At the r²SCAN level, monoclinic LaNi2B2 in C2/c shows an average QTAIM atomic volume of La of 19.8 Å^3, an average QTAIM atomic volume of Ni of 12.9 Å^3 and an average QTAIM atomic volume of B of 10.0 Å^3.
At the r²SCAN level, tetragonal Sr2IrSnN in P4/mmm shows a distance between the nearest iridium and nitrogen atoms of 1.87 Å, a distance between the nearest strontium and nitrogen atoms of 2.83 Å and a distance between the nearest strontium and tin atoms of 3.39 Å.
At the r²SCAN level, Gd2Si2O7 in Pnma shows a stiffness matrix element C44 of 99.0 GPa, a stiffness matrix element C55 of 63.2 GPa and a stiffness matrix element C66 of 65.9 GPa.
According to r²SCAN, CaMgSnCl6 in P-31c has an electronic band gap at the r2SCAN level without SOC of 3.89 eV.
At the r2SCAN+U level, tetragonal CuCoMnO4 in P4_122 shows a distance between the nearest manganese and oxygen atoms of 1.91 Å, a distance between the nearest cobalt and oxygen atoms of 1.92 Å and a distance between the nearest copper and oxygen atoms of 1.97 Å.
According to r2SCAN+rVV10 shifted to the HSE06 gap, trigonal TlSrPuCl6 in P-31c has a long-wavelength limit of the optical refractive index n∞ of 1.67, a clamped-ion dielectric permittivity ε(∞) of 2.80, an optical constant n at 589 nm of 1.69, a long-wavelength birefringence of 0.033, a birefringence at 589 nm of 0.036 and an Abbe number of 46.
According to r²SCAN, orthorhombic Sc2Co2In in Cmmm has a scandium 3d occupation number per atom of 1.9, a scandium 3d band centre (filled states only, Fermi level at zero) of -1.89 eV, a cobalt 3d occupation number per atom of 7.9, a cobalt 3d band centre (filled states only, Fermi level at zero) of -2.09 eV, an indium 5s occupation number per atom of 1.3 and an indium 5s band centre (filled states only, Fermi level at zero) of -5.74 eV.
At the r²SCAN level, monoclinic Ta4Nb5Pt2 in C2/m shows a real part of the dielectric function at 633 nm of -9.2 and an imaginary permittivity ε″ at 633 nm of 29.